{"formula": "Co1 Mg1 Mn2", "sg": "F4̄3m", "xc": "WC", "remark": "not the ground state", "density of states within about 0.2 eV of the Fermi level [states/eV per atom]": 0.738, "mean Fermi velocity [10⁵ m/s]": 1.544, "spin polarisation near the Fermi level [%]": 20.43, "largest spin moment on one atom [μB]": 3.214}
{"formula": "Al4 As4 B1 P1", "sg": "Imm2", "xc": "PBE0", "calculated band gap [eV]": 2.1}
{"formula": "Cd4 S1 Se2 Te1", "sg": "P4/mmm", "xc": "r²SCAN", "density of states within about 0.2 eV of the Fermi level [states/eV per atom]": 0.094}
{"formula": "Y2OsNiGe4", "sg": "Amm2", "xc": "PBEsol", "volume [Å³/atom]": 18}
{"formula": "Mg1 Pt1 Rh1 Sc1", "sg": "P4̄2m", "xc": "r²SCAN", "density of states within about 0.4 eV of the Fermi level [states/eV per atom]": 0.344}
{"formula": "Ni8Zr5Ti3", "sg": "I4/mmm", "xc": "PBEsol", "volume [Å³/atom]": 15}
{"formula": "Ba1 Ca1 Mn1 O4", "sg": "I4mm", "case": "+1.5% [001] uniaxial strain, lateral dimensions fixed", "xc": "PBEsol+DMFT", "largest lasting moment of a d shell in the paramagnet [μB]": 2.929, "largest instantaneous moment of a d shell [μB]": 3.135}
{"formula": "F6 Li2 Pb1", "sg": "P321", "xc": "HSE06", "calculated smallest direct gap [eV]": 5.499}